Q: What does Boltzmann equation in r2SCAN, with Mo's mass set to 184 give for trigonal MoB3As5 (P3m1) (temperature: 300, mass of: Mo, mass: 184.0)?
A: The share of κ_lat due to interband phonon tunnelling at 300 K (r2SCAN, Boltzmann equation, mass substitution on one element) is 0.00 %, the four-phonon contribution to the total scattering rate of heat-carrying phonons at 300 K with one element's mass modified (BTE, r2SCAN) is 7.0 %, the phonon mean free path at 50% cumulative lattice thermal conductivity at 300 K (BTE, r2SCAN, one element's mass changed) is 202.2 nm, the κL along a at 300 K (BTE, r2SCAN, one element's mass modified) is 104.58 W/mK, the b-direction κph at 300 K from the Peierls–Boltzmann equation at the r²SCAN level, with one element assigned a different atomic mass is 104.58 W/mK and the r²SCAN Boltzmann transport lattice thermal conductivity κ_lat along c at 300 K with an artificial mass for one element is 26.75 W/mK.

Task: estimate the Boltzmann equation in r2SCAN, with Al's mass set to 9 result for monoclinic AlSi2ON3 (P21/m) (temperature: 300, grain: 20, mass of: Al, mass: 9.0).
Answer: share of κ_lat due to interband phonon tunnelling at 300 K (r2SCAN, Boltzmann equation, mass substitution on one element) 0.12 %, four-phonon contribution to the total scattering rate of heat-carrying phonons at 300 K with one element's mass modified (BTE, r2SCAN) 2.7 %, phonon mean free path at 50% cumulative lattice thermal conductivity at 300 K (BTE, r2SCAN, one element's mass changed) 194.0 nm, κL along a at 300 K (BTE, r2SCAN, one element's mass modified) 94.14 W/mK, b-direction κph at 300 K from the Peierls–Boltzmann equation at the r²SCAN level, with one element assigned a different atomic mass 252.79 W/mK and r²SCAN Boltzmann transport lattice thermal conductivity κ_lat along c at 300 K with an artificial mass for one element 94.25 W/mK

Q: What does Boltzmann equation in r2SCAN+rVV10, with Pb's mass set to 72.6 give for Pb3Ge10Te10S3 (R3) (temperature: 300, mass of: Pb, mass: 72.6)?
A: The share of κ_lat due to interband phonon tunnelling at 300 K (r2SCAN, Boltzmann equation, mass substitution on one element) is 22.98 %, the four-phonon contribution to the total scattering rate of heat-carrying phonons at 300 K with one element's mass modified (BTE, r2SCAN) is 7.5 %, the phonon mean free path at 50% cumulative lattice thermal conductivity at 300 K (BTE, r2SCAN, one element's mass changed) is 21.3 nm, the κL along a at 300 K (BTE, r2SCAN, one element's mass modified) is 1.23 W/mK, the b-direction κph at 300 K from the Peierls–Boltzmann equation at the r²SCAN level, with one element assigned a different atomic mass is 1.23 W/mK and the r²SCAN Boltzmann transport lattice thermal conductivity κ_lat along c at 300 K with an artificial mass for one element is 0.74 W/mK.

Task: estimate the Boltzmann equation in r2SCAN+rVV10, with O's mass set to 4 result for hexagonal tungsten dioxide (WO2) (P63/mmc) (temperature: 300, mass of: O, mass: 4.0).
Answer: share of κ_lat due to interband phonon tunnelling at 300 K (r2SCAN, Boltzmann equation, mass substitution on one element) 0.02 %, four-phonon contribution to the total scattering rate of heat-carrying phonons at 300 K with one element's mass modified (BTE, r2SCAN) 1.5 %, phonon mean free path at 50% cumulative lattice thermal conductivity at 300 K (BTE, r2SCAN, one element's mass changed) 419.4 nm, κL along a at 300 K (BTE, r2SCAN, one element's mass modified) 487.91 W/mK, b-direction κph at 300 K from the Peierls–Boltzmann equation at the r²SCAN level, with one element assigned a different atomic mass 487.91 W/mK and r²SCAN Boltzmann transport lattice thermal conductivity κ_lat along c at 300 K with an artificial mass for one element 3.43 W/mK

Q: What does Boltzmann equation in r2SCAN+rVV10, with Mg's mass set to 112.4 give for orthorhombic MgCdSb4 (F222) (temperature: 300, mass of: Mg, mass: 112.4)?
A: The share of κ_lat due to interband phonon tunnelling at 300 K (r2SCAN, Boltzmann equation, mass substitution on one element) is 8.70 %, the four-phonon contribution to the total scattering rate of heat-carrying phonons at 300 K with one element's mass modified (BTE, r2SCAN) is 12.9 %, the phonon mean free path at 50% cumulative lattice thermal conductivity at 300 K (BTE, r2SCAN, one element's mass changed) is 60.8 nm, the κL along a at 300 K (BTE, r2SCAN, one element's mass modified) is 1.29 W/mK, the b-direction κph at 300 K from the Peierls–Boltzmann equation at the r²SCAN level, with one element assigned a different atomic mass is 1.30 W/mK and the r²SCAN Boltzmann transport lattice thermal conductivity κ_lat along c at 300 K with an artificial mass for one element is 2.21 W/mK.

Task: estimate the Boltzmann equation in r2SCAN, with Pt's mass set to 103 result for orthorhombic CaPtO3 (Cmcm) (temperature: 300, mass of: Pt, mass: 103.0).
Answer: share of κ_lat due to interband phonon tunnelling at 300 K (r2SCAN, Boltzmann equation, mass substitution on one element) 0.86 %, four-phonon contribution to the total scattering rate of heat-carrying phonons at 300 K with one element's mass modified (BTE, r2SCAN) 5.6 %, phonon mean free path at 50% cumulative lattice thermal conductivity at 300 K (BTE, r2SCAN, one element's mass changed) 38.4 nm, κL along a at 300 K (BTE, r2SCAN, one element's mass modified) 45.03 W/mK, b-direction κph at 300 K from the Peierls–Boltzmann equation at the r²SCAN level, with one element assigned a different atomic mass 13.21 W/mK and r²SCAN Boltzmann transport lattice thermal conductivity κ_lat along c at 300 K with an artificial mass for one element 22.08 W/mK

Q: What does Boltzmann equation in r2SCAN+rVV10, with Zn's mass set to 24.3 give for MgZnS2 (P-4m2) (temperature: 300, grain: 20, mass of: Zn, mass: 24.3)?
A: The share of κ_lat due to interband phonon tunnelling at 300 K (r2SCAN, Boltzmann equation, mass substitution on one element) is 0.31 %, the four-phonon contribution to the total scattering rate of heat-carrying phonons at 300 K with one element's mass modified (BTE, r2SCAN) is 13.3 %, the phonon mean free path at 50% cumulative lattice thermal conductivity at 300 K (BTE, r2SCAN, one element's mass changed) is 82.4 nm, the κL along a at 300 K (BTE, r2SCAN, one element's mass modified) is 35.43 W/mK, the b-direction κph at 300 K from the Peierls–Boltzmann equation at the r²SCAN level, with one element assigned a different atomic mass is 35.43 W/mK and the r²SCAN Boltzmann transport lattice thermal conductivity κ_lat along c at 300 K with an artificial mass for one element is 31.23 W/mK.

Task: estimate the Boltzmann equation in r2SCAN, with W's mass set to 27 result for monoclinic AlWO4 (C2/m) (temperature: 300, mass of: W, mass: 27.0).
Answer: share of κ_lat due to interband phonon tunnelling at 300 K (r2SCAN, Boltzmann equation, mass substitution on one element) 1.61 %, four-phonon contribution to the total scattering rate of heat-carrying phonons at 300 K with one element's mass modified (BTE, r2SCAN) 3.4 %, phonon mean free path at 50% cumulative lattice thermal conductivity at 300 K (BTE, r2SCAN, one element's mass changed) 46.7 nm, κL along a at 300 K (BTE, r2SCAN, one element's mass modified) 36.26 W/mK, b-direction κph at 300 K from the Peierls–Boltzmann equation at the r²SCAN level, with one element assigned a different atomic mass 52.04 W/mK and r²SCAN Boltzmann transport lattice thermal conductivity κ_lat along c at 300 K with an artificial mass for one element 38.57 W/mK

Q: What does Boltzmann equation in r2SCAN+rVV10, with Be's mass set to 5 give for rhombohedral Be5Te4Se (R3m) (temperature: 300, mass of: Be, mass: 5.0)?
A: The share of κ_lat due to interband phonon tunnelling at 300 K (r2SCAN, Boltzmann equation, mass substitution on one element) is 0.31 %, the four-phonon contribution to the total scattering rate of heat-carrying phonons at 300 K with one element's mass modified (BTE, r2SCAN) is 5.2 %, the phonon mean free path at 50% cumulative lattice thermal conductivity at 300 K (BTE, r2SCAN, one element's mass changed) is 154.5 nm, the κL along a at 300 K (BTE, r2SCAN, one element's mass modified) is 52.69 W/mK, the b-direction κph at 300 K from the Peierls–Boltzmann equation at the r²SCAN level, with one element assigned a different atomic mass is 52.69 W/mK and the r²SCAN Boltzmann transport lattice thermal conductivity κ_lat along c at 300 K with an artificial mass for one element is 36.99 W/mK.

Q: What does Boltzmann equation in r2SCAN, with Zn's mass set to 24.3 give for orthorhombic MgZnF4 (Cmmm) (temperature: 300, mass of: Zn, mass: 24.3)?
A: The share of κ_lat due to interband phonon tunnelling at 300 K (r2SCAN, Boltzmann equation, mass substitution on one element) is 4.00 %, the four-phonon contribution to the total scattering rate of heat-carrying phonons at 300 K with one element's mass modified (BTE, r2SCAN) is 10.0 %, the phonon mean free path at 50% cumulative lattice thermal conductivity at 300 K (BTE, r2SCAN, one element's mass changed) is 11.4 nm, the κL along a at 300 K (BTE, r2SCAN, one element's mass modified) is 12.18 W/mK, the b-direction κph at 300 K from the Peierls–Boltzmann equation at the r²SCAN level, with one element assigned a different atomic mass is 11.63 W/mK and the r²SCAN Boltzmann transport lattice thermal conductivity κ_lat along c at 300 K with an artificial mass for one element is 18.96 W/mK.

Task: estimate the Boltzmann equation in r2SCAN, with Be's mass set to 35 result for monoclinic BeAs2 (C2/c) (temperature: 300, mass of: Be, mass: 35.0).
Answer: share of κ_lat due to interband phonon tunnelling at 300 K (r2SCAN, Boltzmann equation, mass substitution on one element) 0.85 %, four-phonon contribution to the total scattering rate of heat-carrying phonons at 300 K with one element's mass modified (BTE, r2SCAN) 6.4 %, phonon mean free path at 50% cumulative lattice thermal conductivity at 300 K (BTE, r2SCAN, one element's mass changed) 170.1 nm, κL along a at 300 K (BTE, r2SCAN, one element's mass modified) 32.85 W/mK, b-direction κph at 300 K from the Peierls–Boltzmann equation at the r²SCAN level, with one element assigned a different atomic mass 30.63 W/mK and r²SCAN Boltzmann transport lattice thermal conductivity κ_lat along c at 300 K with an artificial mass for one element 28.29 W/mK

Q: What does Boltzmann equation in r2SCAN, with S's mass set to 227 give for rhombohedral actinium sulfide (Ac2S3) (R-3c) (temperature: 300, mass of: S, mass: 227.0)?
A: The share of κ_lat due to interband phonon tunnelling at 300 K (r2SCAN, Boltzmann equation, mass substitution on one element) is 6.43 %, the four-phonon contribution to the total scattering rate of heat-carrying phonons at 300 K with one element's mass modified (BTE, r2SCAN) is 7.1 %, the phonon mean free path at 50% cumulative lattice thermal conductivity at 300 K (BTE, r2SCAN, one element's mass changed) is 31.7 nm, the κL along a at 300 K (BTE, r2SCAN, one element's mass modified) is 1.78 W/mK, the b-direction κph at 300 K from the Peierls–Boltzmann equation at the r²SCAN level, with one element assigned a different atomic mass is 1.78 W/mK and the r²SCAN Boltzmann transport lattice thermal conductivity κ_lat along c at 300 K with an artificial mass for one element is 1.94 W/mK.

Q: What does Boltzmann equation in r2SCAN, with Li's mass set to 1 give for hexagonal LiTaO2 (P63/mmc) (temperature: 300, mass of: Li, mass: 1.0)?
A: The share of κ_lat due to interband phonon tunnelling at 300 K (r2SCAN, Boltzmann equation, mass substitution on one element) is 0.12 %, the four-phonon contribution to the total scattering rate of heat-carrying phonons at 300 K with one element's mass modified (BTE, r2SCAN) is 4.0 %, the phonon mean free path at 50% cumulative lattice thermal conductivity at 300 K (BTE, r2SCAN, one element's mass changed) is 101.2 nm, the κL along a at 300 K (BTE, r2SCAN, one element's mass modified) is 102.27 W/mK, the b-direction κph at 300 K from the Peierls–Boltzmann equation at the r²SCAN level, with one element assigned a different atomic mass is 102.27 W/mK and the r²SCAN Boltzmann transport lattice thermal conductivity κ_lat along c at 300 K with an artificial mass for one element is 13.03 W/mK.

Q: What does Boltzmann equation in r2SCAN, with W's mass set to 96 give for monoclinic MgWMoN4 (P2/m) (temperature: 300, mass of: W, mass: 96.0)?
A: The share of κ_lat due to interband phonon tunnelling at 300 K (r2SCAN, Boltzmann equation, mass substitution on one element) is 0.40 %, the four-phonon contribution to the total scattering rate of heat-carrying phonons at 300 K with one element's mass modified (BTE, r2SCAN) is 1.5 %, the phonon mean free path at 50% cumulative lattice thermal conductivity at 300 K (BTE, r2SCAN, one element's mass changed) is 128.6 nm, the κL along a at 300 K (BTE, r2SCAN, one element's mass modified) is 89.24 W/mK, the b-direction κph at 300 K from the Peierls–Boltzmann equation at the r²SCAN level, with one element assigned a different atomic mass is 97.35 W/mK and the r²SCAN Boltzmann transport lattice thermal conductivity κ_lat along c at 300 K with an artificial mass for one element is 39.64 W/mK.

Q: What does Boltzmann equation in r2SCAN, with Co's mass set to 27 give for rhombohedral CoBO3 (R-3c) (temperature: 300, mass of: Co, mass: 27.0)?
A: The share of κ_lat due to interband phonon tunnelling at 300 K (r2SCAN, Boltzmann equation, mass substitution on one element) is 0.60 %, the four-phonon contribution to the total scattering rate of heat-carrying phonons at 300 K with one element's mass modified (BTE, r2SCAN) is 2.7 %, the phonon mean free path at 50% cumulative lattice thermal conductivity at 300 K (BTE, r2SCAN, one element's mass changed) is 70.2 nm, the κL along a at 300 K (BTE, r2SCAN, one element's mass modified) is 80.28 W/mK, the b-direction κph at 300 K from the Peierls–Boltzmann equation at the r²SCAN level, with one element assigned a different atomic mass is 80.28 W/mK and the r²SCAN Boltzmann transport lattice thermal conductivity κ_lat along c at 300 K with an artificial mass for one element is 78.54 W/mK.

Q: What does Boltzmann equation in r2SCAN, with Cs's mass set to 39.1 give for rhombohedral CsLuMg6S8 (R-3m) (temperature: 300, mass of: Cs, mass: 39.1)?
A: The share of κ_lat due to interband phonon tunnelling at 300 K (r2SCAN, Boltzmann equation, mass substitution on one element) is 1.84 %, the four-phonon contribution to the total scattering rate of heat-carrying phonons at 300 K with one element's mass modified (BTE, r2SCAN) is 11.8 %, the phonon mean free path at 50% cumulative lattice thermal conductivity at 300 K (BTE, r2SCAN, one element's mass changed) is 26.9 nm, the κL along a at 300 K (BTE, r2SCAN, one element's mass modified) is 12.29 W/mK, the b-direction κph at 300 K from the Peierls–Boltzmann equation at the r²SCAN level, with one element assigned a different atomic mass is 12.29 W/mK and the r²SCAN Boltzmann transport lattice thermal conductivity κ_lat along c at 300 K with an artificial mass for one element is 2.24 W/mK.

Task: estimate the Boltzmann equation in r2SCAN, with Be's mass set to 24.3 result for orthorhombic Zn2BeO3 (Cmc21) (temperature: 300, mass of: Be, mass: 24.3).
Answer: share of κ_lat due to interband phonon tunnelling at 300 K (r2SCAN, Boltzmann equation, mass substitution on one element) 1.02 %, four-phonon contribution to the total scattering rate of heat-carrying phonons at 300 K with one element's mass modified (BTE, r2SCAN) 4.7 %, phonon mean free path at 50% cumulative lattice thermal conductivity at 300 K (BTE, r2SCAN, one element's mass changed) 167.4 nm, κL along a at 300 K (BTE, r2SCAN, one element's mass modified) 18.57 W/mK, b-direction κph at 300 K from the Peierls–Boltzmann equation at the r²SCAN level, with one element assigned a different atomic mass 20.88 W/mK and r²SCAN Boltzmann transport lattice thermal conductivity κ_lat along c at 300 K with an artificial mass for one element 20.78 W/mK

Q: What does Boltzmann equation in r2SCAN, with Si's mass set to 50.4 give for triclinic GaSi2PO2N4 (P1) (temperature: 300, mass of: Si, mass: 50.4)?
A: The share of κ_lat due to interband phonon tunnelling at 300 K (r2SCAN, Boltzmann equation, mass substitution on one element) is 0.26 %, the four-phonon contribution to the total scattering rate of heat-carrying phonons at 300 K with one element's mass modified (BTE, r2SCAN) is 5.4 %, the phonon mean free path at 50% cumulative lattice thermal conductivity at 300 K (BTE, r2SCAN, one element's mass changed) is 291.3 nm, the κL along a at 300 K (BTE, r2SCAN, one element's mass modified) is 39.36 W/mK, the b-direction κph at 300 K from the Peierls–Boltzmann equation at the r²SCAN level, with one element assigned a different atomic mass is 36.55 W/mK and the r²SCAN Boltzmann transport lattice thermal conductivity κ_lat along c at 300 K with an artificial mass for one element is 45.48 W/mK.

Q: What does Boltzmann equation in r2SCAN, with Si's mass set to 118.7 give for chalcopyrite ZnSiSb2 (temperature: 300, mass of: Si, mass: 118.7)?
A: The share of κ_lat due to interband phonon tunnelling at 300 K (r2SCAN, Boltzmann equation, mass substitution on one element) is 1.00 %, the four-phonon contribution to the total scattering rate of heat-carrying phonons at 300 K with one element's mass modified (BTE, r2SCAN) is 11.6 %, the phonon mean free path at 50% cumulative lattice thermal conductivity at 300 K (BTE, r2SCAN, one element's mass changed) is 201.1 nm, the κL along a at 300 K (BTE, r2SCAN, one element's mass modified) is 17.11 W/mK, the b-direction κph at 300 K from the Peierls–Boltzmann equation at the r²SCAN level, with one element assigned a different atomic mass is 17.11 W/mK and the r²SCAN Boltzmann transport lattice thermal conductivity κ_lat along c at 300 K with an artificial mass for one element is 17.83 W/mK.

Task: estimate the Boltzmann equation in r2SCAN+rVV10, with Al's mass set to 69.7 result for tetragonal InAlP2 (P-4m2) (temperature: 300, mass of: Al, mass: 69.7).
Answer: share of κ_lat due to interband phonon tunnelling at 300 K (r2SCAN, Boltzmann equation, mass substitution on one element) 0.15 %, four-phonon contribution to the total scattering rate of heat-carrying phonons at 300 K with one element's mass modified (BTE, r2SCAN) 24.3 %, phonon mean free path at 50% cumulative lattice thermal conductivity at 300 K (BTE, r2SCAN, one element's mass changed) 449.3 nm, κL along a at 300 K (BTE, r2SCAN, one element's mass modified) 63.03 W/mK, b-direction κph at 300 K from the Peierls–Boltzmann equation at the r²SCAN level, with one element assigned a different atomic mass 63.03 W/mK and r²SCAN Boltzmann transport lattice thermal conductivity κ_lat along c at 300 K with an artificial mass for one element 49.26 W/mK

Task: estimate the Boltzmann equation in r2SCAN, with Pt's mass set to 118.7 result for monoclinic Zn2Pt3O8 (C2/m) (temperature: 300, mass of: Pt, mass: 118.7).
Answer: share of κ_lat due to interband phonon tunnelling at 300 K (r2SCAN, Boltzmann equation, mass substitution on one element) 0.70 %, four-phonon contribution to the total scattering rate of heat-carrying phonons at 300 K with one element's mass modified (BTE, r2SCAN) 6.6 %, phonon mean free path at 50% cumulative lattice thermal conductivity at 300 K (BTE, r2SCAN, one element's mass changed) 190.3 nm, κL along a at 300 K (BTE, r2SCAN, one element's mass modified) 13.83 W/mK, b-direction κph at 300 K from the Peierls–Boltzmann equation at the r²SCAN level, with one element assigned a different atomic mass 39.22 W/mK and r²SCAN Boltzmann transport lattice thermal conductivity κ_lat along c at 300 K with an artificial mass for one element 36.62 W/mK

Q: What does Boltzmann equation in r2SCAN, with Be's mass set to 65.4 give for tetragonal ZnBeO2 (I-42d) (temperature: 300, mass of: Be, mass: 65.4)?
A: The share of κ_lat due to interband phonon tunnelling at 300 K (r2SCAN, Boltzmann equation, mass substitution on one element) is 1.36 %, the four-phonon contribution to the total scattering rate of heat-carrying phonons at 300 K with one element's mass modified (BTE, r2SCAN) is 4.3 %, the phonon mean free path at 50% cumulative lattice thermal conductivity at 300 K (BTE, r2SCAN, one element's mass changed) is 139.0 nm, the κL along a at 300 K (BTE, r2SCAN, one element's mass modified) is 31.73 W/mK, the b-direction κph at 300 K from the Peierls–Boltzmann equation at the r²SCAN level, with one element assigned a different atomic mass is 31.73 W/mK and the r²SCAN Boltzmann transport lattice thermal conductivity κ_lat along c at 300 K with an artificial mass for one element is 26.00 W/mK.

Q: What does Boltzmann equation in r2SCAN+rVV10, with Al's mass set to 69.7 give for tetragonal GaAlSb2 (P-4m2) (temperature: 300, mass of: Al, mass: 69.7)?
A: The share of κ_lat due to interband phonon tunnelling at 300 K (r2SCAN, Boltzmann equation, mass substitution on one element) is 0.11 %, the four-phonon contribution to the total scattering rate of heat-carrying phonons at 300 K with one element's mass modified (BTE, r2SCAN) is 23.2 %, the phonon mean free path at 50% cumulative lattice thermal conductivity at 300 K (BTE, r2SCAN, one element's mass changed) is 639.4 nm, the κL along a at 300 K (BTE, r2SCAN, one element's mass modified) is 37.62 W/mK, the b-direction κph at 300 K from the Peierls–Boltzmann equation at the r²SCAN level, with one element assigned a different atomic mass is 37.62 W/mK and the r²SCAN Boltzmann transport lattice thermal conductivity κ_lat along c at 300 K with an artificial mass for one element is 36.92 W/mK.

Task: estimate the Boltzmann equation in r2SCAN, with La's mass set to 232 result for rhombohedral LaFe3IrSb12 (R-3) (temperature: 300, mass of: La, mass: 232.0).
Answer: share of κ_lat due to interband phonon tunnelling at 300 K (r2SCAN, Boltzmann equation, mass substitution on one element) 5.62 %, four-phonon contribution to the total scattering rate of heat-carrying phonons at 300 K with one element's mass modified (BTE, r2SCAN) 6.1 %, phonon mean free path at 50% cumulative lattice thermal conductivity at 300 K (BTE, r2SCAN, one element's mass changed) 23.5 nm, κL along a at 300 K (BTE, r2SCAN, one element's mass modified) 2.74 W/mK, b-direction κph at 300 K from the Peierls–Boltzmann equation at the r²SCAN level, with one element assigned a different atomic mass 2.74 W/mK and r²SCAN Boltzmann transport lattice thermal conductivity κ_lat along c at 300 K with an artificial mass for one element 2.81 W/mK